Relaxed structures from a DFT study of Br at the coincidence interface of Cu(111) with N-terminated TiN(111)

They can include metastable forms and reference structures, such as a clean host or a free molecule. Learned potentials proposed many of the starting structures, and made any amorphous part.

A slab (BrCu83N36Ti27), relaxed in r2SCAN with the first 30 atoms held:
147
Lattice="7.5849 4.3791 0 -7.5849 4.3791 0 0 0 34.14" pbc="T T F"
Ti -0.851 1.46 12.562
Ti -3.37 2.925 12.562
Ti 1.687 2.925 12.562
Ti -5.908 4.39 12.562
Ti -0.851 4.39 12.562
Ti 4.206 4.39 12.562
Ti -3.38 5.839 12.562
Ti 1.677 5.839 12.562
Ti -0.842 7.304 12.562
N -5.062 2.925 13.506
N -0.005 2.925 13.506
N 5.052 2.925 13.506
N -0.005 0.006 13.638
N -2.534 1.465 13.649
N 2.523 1.465 13.649
N -2.534 4.385 13.638
N 2.523 4.385 13.638
N -0.005 5.844 13.649
Cu -1.256 0.756 15.253
Cu -2.558 2.927 15.253
Cu 2.499 2.927 15.253
Cu -6.316 5.093 15.253
Cu -3.784 5.134 15.253
Cu -1.259 5.093 15.253
Cu 1.273 5.135 15.253
Cu 3.798 5.093 15.253
Cu -0.029 7.306 15.253
Cu -5.062 2.925 15.401
Cu -0.005 2.925 15.401
Cu 5.052 2.925 15.401
N -0.005 0.006 6.501
N -2.534 1.466 6.501
N 2.523 1.466 6.501
N -5.062 2.925 6.501
N -0.005 2.925 6.501
N 5.051 2.925 6.501
N -2.534 4.385 6.501
N 2.523 4.385 6.501
N -0.005 5.845 6.501
Ti 0.837 1.466 7.309
Ti -1.691 2.925 7.309
Ti 3.366 2.925 7.309
Ti -4.219 4.385 7.309
Ti 0.837 4.385 7.309
Ti 5.894 4.385 7.309
Ti -1.691 5.845 7.309
Ti 3.365 5.845 7.309
Ti 0.837 7.305 7.309
N -0.849 1.465 8.846
N -3.376 2.925 8.846
N 1.681 2.925 8.846
N -5.905 4.385 8.846
N -0.848 4.386 8.846
N 4.208 4.386 8.846
N -3.377 5.844 8.846
N 1.68 5.844 8.846
N -0.847 7.305 8.846
Ti -0.005 0.005 9.991
Ti -2.533 1.465 9.991
Ti 2.523 1.465 9.992
Ti -5.062 2.925 9.993
Ti -0.005 2.925 9.993
Ti 5.051 2.924 9.993
Ti -2.533 4.385 9.992
Ti 2.523 4.384 9.991
Ti -0.005 5.844 9.992
N 0.838 1.465 11.236
N -1.69 2.924 11.236
N 3.366 2.925 11.236
N -4.219 4.384 11.236
N 0.837 4.385 11.236
N 5.894 4.385 11.236
N -1.69 5.845 11.236
N 3.366 5.844 11.236
N 0.838 7.304 11.236
Cu -0.006 0.006 17.306
Cu -2.533 4.385 17.305
Cu 2.523 4.383 17.311
Cu -1.282 2.194 17.353
Cu 1.265 2.184 17.354
Cu 3.774 2.195 17.354
Cu -5.055 4.395 17.352
Cu 0.002 4.396 17.352
Cu 5.058 4.396 17.354
Cu -1.264 6.562 17.353
Cu 1.245 6.575 17.352
Cu 3.793 6.563 17.353
Cu -2.534 1.466 19.423
Cu -0.006 1.46 19.407
Cu 2.523 1.464 19.426
Cu -6.329 3.658 19.405
Cu -3.792 3.658 19.405
Cu -1.272 3.658 19.404
Cu 1.262 3.655 19.41
Cu 3.785 3.656 19.411
Cu 6.32 3.656 19.404
Cu -2.535 5.84 19.408
Cu -0.005 5.844 19.424
Cu 2.522 5.84 19.406
Cu -1.266 0.735 21.475
Cu 1.257 0.736 21.483
Cu -5.059 2.928 21.464
Cu -2.531 2.927 21.476
Cu -0.007 2.924 21.474
Cu 2.526 2.926 21.48
Cu 5.058 2.924 21.475
Cu -3.792 5.114 21.483
Cu -1.268 5.113 21.477
Cu 1.263 5.116 21.479
Cu 3.788 5.115 21.478
Cu -0.004 7.308 21.476
Cu -0.009 0.006 23.547
Cu -3.798 2.2 23.536
Cu -1.274 2.19 23.55
Cu 1.263 2.2 23.54
Cu 3.791 2.199 23.541
Cu -5.059 4.39 23.537
Cu -2.525 4.385 23.547
Cu 0.002 4.386 23.535
Cu 2.527 4.387 23.544
Cu 5.052 4.386 23.536
Cu 1.266 6.578 23.536
Cu -1.257 6.568 23.551
Cu 0.013 1.478 25.594
Cu 2.529 1.494 25.621
Cu -6.321 3.658 25.583
Cu -3.794 3.658 25.584
Cu -1.25 3.66 25.59
Cu 1.282 3.651 25.614
Cu 3.775 3.65 25.613
Cu 6.305 3.66 25.591
Cu 0.025 5.835 25.621
Cu 2.528 5.832 25.609
Cu 5.033 5.836 25.617
Cu -2.542 5.857 25.596
Cu -1.248 0.743 27.626
Cu -2.524 2.938 27.632
Cu -0.022 2.924 27.613
Cu -5.058 2.956 27.61
Cu -6.332 5.097 27.601
Cu -3.783 5.098 27.604
Cu -1.282 5.123 27.63
Cu -2.51 7.303 27.617
Cu -0.006 7.315 27.635
Cu 1.227 5.129 27.676
Cu 3.83 5.132 27.67
Br 2.538 3.975 29.365

A slab (BrCu83N36Ti27), relaxed in r2SCAN with the first 30 atoms held:
147
Lattice="7.5849 4.3791 0 -7.5849 4.3791 0 0 0 34.14" pbc="T T F"
Ti -0.851 1.46 12.562
Ti -3.37 2.925 12.562
Ti 1.687 2.925 12.562
Ti -5.908 4.39 12.562
Ti -0.851 4.39 12.562
Ti 4.206 4.39 12.562
Ti -3.38 5.839 12.562
Ti 1.677 5.839 12.562
Ti -0.842 7.304 12.562
N -5.062 2.925 13.506
N -0.005 2.925 13.506
N 5.052 2.925 13.506
N -0.005 0.006 13.638
N -2.534 1.465 13.649
N 2.523 1.465 13.649
N -2.534 4.385 13.638
N 2.523 4.385 13.638
N -0.005 5.844 13.649
Cu -1.256 0.756 15.253
Cu -2.558 2.927 15.253
Cu 2.499 2.927 15.253
Cu -6.316 5.093 15.253
Cu -3.784 5.134 15.253
Cu -1.259 5.093 15.253
Cu 1.273 5.135 15.253
Cu 3.798 5.093 15.253
Cu -0.029 7.306 15.253
Cu -5.062 2.925 15.401
Cu -0.005 2.925 15.401
Cu 5.052 2.925 15.401
N -0.005 0.006 6.501
N -2.534 1.466 6.501
N 2.523 1.466 6.501
N -5.062 2.925 6.501
N -0.005 2.925 6.501
N 5.051 2.925 6.501
N -2.534 4.385 6.501
N 2.523 4.385 6.501
N -0.005 5.845 6.501
Ti 0.837 1.466 7.309
Ti -1.691 2.925 7.309
Ti 3.366 2.925 7.309
Ti -4.219 4.385 7.309
Ti 0.837 4.385 7.309
Ti 5.894 4.385 7.309
Ti -1.691 5.845 7.309
Ti 3.366 5.845 7.309
Ti 0.837 7.305 7.309
N -0.849 1.465 8.846
N -3.376 2.925 8.846
N 1.681 2.925 8.846
N -5.905 4.385 8.846
N -0.848 4.386 8.846
N 4.208 4.386 8.846
N -3.377 5.844 8.846
N 1.68 5.844 8.846
N -0.847 7.304 8.846
Ti -0.005 0.005 9.991
Ti -2.533 1.465 9.991
Ti 2.523 1.465 9.992
Ti -5.062 2.925 9.993
Ti -0.005 2.925 9.993
Ti 5.051 2.925 9.993
Ti -2.533 4.385 9.992
Ti 2.523 4.384 9.991
Ti -0.005 5.844 9.992
N 0.838 1.465 11.236
N -1.691 2.924 11.236
N 3.366 2.925 11.236
N -4.219 4.384 11.236
N 0.837 4.385 11.236
N 5.894 4.385 11.236
N -1.691 5.845 11.236
N 3.366 5.844 11.236
N 0.838 7.304 11.236
Cu -0.006 0.007 17.307
Cu -2.534 4.384 17.307
Cu 2.524 4.383 17.309
Cu -1.281 2.193 17.353
Cu 1.264 2.184 17.355
Cu 3.774 2.196 17.355
Cu -5.053 4.395 17.352
Cu 0.003 4.396 17.352
Cu 5.059 4.395 17.354
Cu -1.263 6.562 17.353
Cu 1.246 6.574 17.352
Cu 3.793 6.564 17.353
Cu -2.534 1.466 19.421
Cu -0.006 1.46 19.41
Cu 2.523 1.464 19.425
Cu -6.328 3.659 19.403
Cu -3.793 3.658 19.41
Cu -1.271 3.658 19.403
Cu 1.263 3.656 19.41
Cu 3.784 3.658 19.412
Cu 6.321 3.656 19.406
Cu -2.534 5.84 19.407
Cu -0.004 5.843 19.424
Cu 2.523 5.839 19.407
Cu -1.266 0.736 21.475
Cu 1.259 0.735 21.483
Cu -5.06 2.927 21.465
Cu -2.53 2.927 21.475
Cu -0.004 2.925 21.474
Cu 2.527 2.927 21.482
Cu 5.056 2.926 21.474
Cu -3.792 5.116 21.482
Cu -1.267 5.113 21.474
Cu 1.265 5.116 21.482
Cu 3.79 5.117 21.483
Cu -0.001 7.307 21.475
Cu -3.796 2.205 23.542
Cu -1.272 2.19 23.544
Cu 1.264 2.198 23.542
Cu 3.793 2.199 23.546
Cu -5.056 4.389 23.535
Cu -2.526 4.388 23.543
Cu 0.002 4.385 23.535
Cu 2.529 4.387 23.548
Cu 5.055 4.385 23.541
Cu 7.574 4.383 23.545
Cu -1.26 6.57 23.542
Cu 1.268 6.578 23.542
Cu 0.01 1.473 25.588
Cu 2.53 1.492 25.62
Cu 1.287 3.646 25.621
Cu 3.78 3.65 25.615
Cu 6.303 3.646 25.614
Cu -6.317 3.662 25.578
Cu -3.793 3.674 25.598
Cu -1.258 3.657 25.578
Cu 0.014 5.837 25.597
Cu 2.537 5.834 25.61
Cu 5.038 5.836 25.613
Cu -2.534 5.859 25.61
Cu -1.241 0.75 27.617
Cu -5.06 2.939 27.626
Cu -2.532 2.936 27.634
Cu -0.029 2.925 27.596
Cu -6.336 5.091 27.596
Cu -3.794 5.098 27.628
Cu -1.255 5.106 27.625
Cu 1.248 5.125 27.628
Cu 0.007 7.298 27.634
Cu 3.793 5.141 27.673
Cu -2.506 7.293 27.673
Br 3.397 3.426 29.355

A slab (BrCu84N36Ti27), relaxed in r2SCAN with the first 30 atoms held:
148
Lattice="7.5849 4.3791 0 -7.5849 4.3791 0 0 0 34.14" pbc="T T F"
Ti -0.851 1.46 12.562
Ti -3.37 2.925 12.562
Ti 1.687 2.925 12.562
Ti -5.908 4.39 12.562
Ti -0.851 4.39 12.562
Ti 4.206 4.39 12.562
Ti -3.38 5.839 12.562
Ti 1.677 5.839 12.562
Ti -0.842 7.304 12.562
N -5.062 2.925 13.506
N -0.005 2.925 13.506
N 5.052 2.925 13.506
N -0.005 0.006 13.638
N -2.534 1.465 13.649
N 2.523 1.465 13.649
N -2.534 4.385 13.638
N 2.523 4.385 13.638
N -0.005 5.844 13.649
Cu -1.256 0.756 15.253
Cu -2.558 2.927 15.253
Cu 2.499 2.927 15.253
Cu -6.316 5.093 15.253
Cu -3.784 5.134 15.253
Cu -1.259 5.093 15.253
Cu 1.273 5.135 15.253
Cu 3.798 5.093 15.253
Cu -0.029 7.306 15.253
Cu -5.062 2.925 15.401
Cu -0.005 2.925 15.401
Cu 5.052 2.925 15.401
Br -0.005 0.005 4.575
N -0.005 0.006 6.425
N 2.509 1.47 6.507
N 0.006 2.915 6.508
N 5.054 2.939 6.508
N -2.534 4.385 6.502
N 2.523 4.385 6.5
N 5.055 5.83 6.507
N 0.005 5.855 6.507
N 2.509 7.3 6.508
Ti -1.691 2.926 7.32
Ti 3.363 2.929 7.324
Ti -4.219 4.385 7.32
Ti 0.842 4.385 7.324
Ti -1.691 5.844 7.32
Ti 3.363 5.84 7.324
Ti 0.866 1.515 7.37
Ti 5.837 4.385 7.37
Ti 0.866 7.255 7.37
N -0.845 1.458 8.827
N -3.375 2.926 8.832
N 1.681 2.924 8.821
N -5.912 4.385 8.828
N -0.849 4.385 8.832
N 4.21 4.385 8.821
N -3.376 5.843 8.832
N 1.679 5.845 8.82
N -0.843 7.311 8.827
Ti -0.005 0.005 9.994
Ti -2.531 1.469 10.006
Ti 2.527 1.46 10.006
Ti -5.058 2.928 10.007
Ti -0.01 2.925 10.007
Ti 5.054 2.919 10.007
Ti -2.533 4.384 9.991
Ti 2.524 4.384 9.998
Ti -0.01 5.843 10.006
N 0.839 1.466 11.236
N -1.69 2.925 11.237
N 3.366 2.925 11.236
N -4.219 4.384 11.237
N 0.838 4.384 11.236
N 5.893 4.384 11.236
N -1.69 5.844 11.238
N 3.366 5.844 11.236
N 0.839 7.302 11.236
Cu -0.005 0.007 17.306
Cu -2.533 4.386 17.307
Cu 2.524 4.386 17.307
Cu -1.281 2.197 17.353
Cu 1.265 2.185 17.353
Cu 3.775 2.197 17.353
Cu -5.054 4.397 17.353
Cu 0.003 4.397 17.353
Cu 5.059 4.396 17.353
Cu -1.263 6.564 17.353
Cu 1.247 6.576 17.353
Cu 3.793 6.564 17.353
Cu -2.533 1.467 19.422
Cu -0.006 1.462 19.407
Cu 2.523 1.467 19.422
Cu -6.329 3.66 19.407
Cu -3.792 3.658 19.407
Cu -1.272 3.66 19.407
Cu 1.264 3.658 19.407
Cu 3.784 3.66 19.407
Cu 6.321 3.658 19.407
Cu -2.534 5.842 19.407
Cu -0.005 5.846 19.422
Cu 2.522 5.842 19.407
Cu -1.266 0.739 21.478
Cu 1.26 0.738 21.478
Cu -5.059 2.929 21.469
Cu -2.531 2.929 21.478
Cu -0.003 2.929 21.469
Cu 2.526 2.929 21.478
Cu 5.054 2.929 21.469
Cu -3.795 5.118 21.478
Cu -1.268 5.118 21.478
Cu 1.262 5.118 21.478
Cu 3.788 5.118 21.478
Cu -0.003 7.309 21.478
Cu -0.003 0.01 23.542
Cu -3.796 2.2 23.54
Cu -1.266 2.2 23.54
Cu 1.26 2.2 23.541
Cu 3.79 2.2 23.54
Cu -5.06 4.388 23.541
Cu -2.532 4.389 23.542
Cu -0.003 4.388 23.541
Cu 2.525 4.389 23.542
Cu 5.053 4.388 23.541
Cu -1.268 6.579 23.541
Cu 1.262 6.579 23.54
Cu -2.529 1.472 25.599
Cu 0 1.472 25.6
Cu 2.528 1.472 25.599
Cu -6.321 3.661 25.6
Cu -3.793 3.661 25.6
Cu -1.264 3.661 25.6
Cu 1.264 3.661 25.6
Cu 3.792 3.661 25.6
Cu 6.32 3.661 25.6
Cu -2.529 5.851 25.6
Cu 0 5.851 25.599
Cu 2.528 5.851 25.6
Cu -1.266 0.741 27.64
Cu 1.262 0.741 27.64
Cu -5.058 2.931 27.641
Cu -2.53 2.931 27.641
Cu -0.002 2.931 27.641
Cu 2.527 2.931 27.641
Cu 5.055 2.931 27.641
Cu -3.794 5.12 27.64
Cu -1.266 5.12 27.64
Cu 1.262 5.12 27.64
Cu 3.791 5.12 27.64
Cu -0.002 7.31 27.641

A slab (BrCu84N36Ti27), relaxed in r2SCAN with the first 30 atoms held:
148
Lattice="7.5849 4.3791 0 -7.5849 4.3791 0 0 0 34.14" pbc="T T F"
Ti -0.851 1.46 12.562
Ti -3.37 2.925 12.562
Ti 1.687 2.925 12.562
Ti -5.908 4.39 12.562
Ti -0.851 4.39 12.562
Ti 4.206 4.39 12.562
Ti -3.38 5.839 12.562
Ti 1.677 5.839 12.562
Ti -0.842 7.304 12.562
N -5.062 2.925 13.506
N -0.005 2.925 13.506
N 5.052 2.925 13.506
N -0.005 0.006 13.638
N -2.534 1.465 13.649
N 2.523 1.465 13.649
N -2.534 4.385 13.638
N 2.523 4.385 13.638
N -0.005 5.844 13.649
Cu -1.256 0.756 15.253
Cu -2.558 2.927 15.253
Cu 2.499 2.927 15.253
Cu -6.316 5.093 15.253
Cu -3.784 5.134 15.253
Cu -1.259 5.093 15.253
Cu 1.273 5.135 15.253
Cu 3.798 5.093 15.253
Cu -0.029 7.306 15.253
Cu -5.062 2.925 15.401
Cu -0.005 2.925 15.401
Cu 5.052 2.925 15.401
Br -4.217 4.388 3.234
Ti -4.219 4.386 5.585
N 2.512 1.484 6.372
N -2.513 4.385 6.372
N 2.513 7.287 6.372
N -0.013 2.912 6.536
N 5.056 2.934 6.519
N 2.538 4.386 6.536
N 7.57 4.385 6.519
N 5.056 5.837 6.519
N -0.013 5.859 6.536
Ti 0.884 1.444 7.29
Ti 3.361 2.873 7.29
Ti -1.734 2.955 7.29
Ti 0.837 4.386 7.327
Ti -1.734 5.816 7.29
Ti 3.361 5.898 7.29
Ti 0.885 7.328 7.291
Ti 5.894 4.385 7.356
N 1.69 2.909 8.827
N -0.867 4.385 8.827
N 1.689 5.86 8.828
N -0.851 1.459 8.87
N -3.352 2.883 8.901
N -5.953 4.385 8.901
N 4.215 4.385 8.87
N -3.352 5.886 8.901
N -0.851 7.309 8.87
Ti -5.05 2.944 9.935
Ti -2.557 4.383 9.932
Ti -5.049 5.822 9.933
Ti -0.005 0.005 10.002
Ti -2.532 1.464 10.002
Ti -0.009 2.916 9.994
Ti 5.052 2.925 10.002
Ti 2.534 4.383 9.994
Ti -0.01 5.852 9.994
N 0.841 1.47 11.238
N -1.687 2.93 11.237
N 3.36 2.925 11.238
N -4.219 4.384 11.223
N 0.838 4.384 11.226
N -1.687 5.839 11.238
N 3.36 5.843 11.237
N 0.84 7.297 11.237
N 5.895 4.385 11.26
Cu -0.004 0.006 17.308
Cu -2.533 4.385 17.307
Cu 2.523 4.385 17.307
Cu -1.281 2.196 17.353
Cu 1.265 2.185 17.353
Cu 3.775 2.196 17.353
Cu -5.054 4.396 17.353
Cu 0.003 4.396 17.353
Cu 5.059 4.396 17.353
Cu -1.263 6.564 17.354
Cu 1.247 6.575 17.353
Cu 3.794 6.564 17.353
Cu -2.533 1.466 19.423
Cu -0.006 1.461 19.408
Cu 2.523 1.466 19.422
Cu -6.328 3.658 19.408
Cu -3.792 3.657 19.407
Cu -1.272 3.659 19.408
Cu 1.264 3.657 19.408
Cu 3.784 3.659 19.407
Cu 6.321 3.657 19.408
Cu -2.534 5.841 19.408
Cu -0.005 5.845 19.422
Cu 2.523 5.841 19.408
Cu -1.266 0.737 21.479
Cu 1.26 0.737 21.479
Cu -5.059 2.927 21.471
Cu -2.531 2.928 21.479
Cu -0.003 2.927 21.471
Cu 2.526 2.928 21.479
Cu 5.054 2.927 21.471
Cu -3.795 5.116 21.479
Cu -1.268 5.116 21.48
Cu 1.262 5.116 21.479
Cu 3.788 5.116 21.48
Cu -0.003 7.307 21.479
Cu -0.003 0.007 23.543
Cu -3.796 2.197 23.542
Cu -1.267 2.198 23.542
Cu 1.261 2.197 23.542
Cu 3.79 2.197 23.542
Cu -5.06 4.386 23.542
Cu -2.532 4.386 23.543
Cu -0.003 4.386 23.542
Cu 2.525 4.386 23.543
Cu 5.054 4.386 23.542
Cu -1.268 6.576 23.542
Cu 1.262 6.577 23.542
Cu -2.528 1.469 25.601
Cu 0 1.469 25.602
Cu 2.528 1.469 25.601
Cu -6.321 3.658 25.602
Cu -3.793 3.658 25.602
Cu -1.264 3.658 25.602
Cu 1.264 3.659 25.602
Cu 3.792 3.658 25.602
Cu 6.32 3.658 25.602
Cu -2.529 5.848 25.602
Cu 0 5.848 25.601
Cu 2.528 5.848 25.602
Cu -1.266 0.738 27.643
Cu 1.262 0.738 27.643
Cu -5.058 2.928 27.643
Cu -2.53 2.927 27.643
Cu -0.002 2.928 27.643
Cu 2.526 2.928 27.643
Cu 5.055 2.928 27.643
Cu -3.795 5.117 27.643
Cu -1.266 5.117 27.643
Cu 1.262 5.117 27.643
Cu 3.79 5.117 27.643
Cu -0.002 7.307 27.643
